Computed values

[r2SCAN] TiSiS (space group P4/nmm, #129): E_f = -1.07 eV per atom
[r2SCAN+U+rVV10] TaVO5 (space group P4/n): E_f = -2.73 eV per atom
[PBEsol] CaLa₃In₂ (space group P4/mmm, #123): E_f = -0.33 eV per atom
[r2SCAN] Cs₂ReN₃ (space group Cc, #9): E_f = -0.44 eV per atom